First-principles data

1. Co3Zr3C5 in P6_3/mmc: PBE formation energy -0.36 eV per atom
2. Be2CGe in P63/mmc: PBE formation energy 0.26 eV per atom
3. Zr2ThO6 in C2/m: r2SCAN formation energy -3.83 eV per atom
4. Ni2SbBr in P-6m2: r2SCAN (remark: doubtful: it relaxed to a cell whose proportions differ from the given one's by over 8%) formation energy -0.04 eV per atom